DFT results

According to HSE06, monoclinic Al1 Cu1 Hg2 S1 Se3 [Cm, no. 8] has a calculated bandgap energy of 1.0 eV. At the r²SCAN+SOC level, Sc3SiTeSe [Imm2] shows a density of electronic states g(E) within roughly 0.4 eV on either side of the Fermi level of 0.377 states/eV per atom and an energy of mixing ΔE_mix (reference states: Sc3SiSe2 and Sc3SiTe2, both in space group Immm) of 21.85 meV per atom.